compound	space group	method	result
Ba3Fe2O7	I4/mmm	r2SCAN+U	calculated band gap 0.0 eV
Ta2Nb5Ru intermetallic	Pbam	DFT (r2SCAN)	states at the Fermi level 0.87 per eV per atom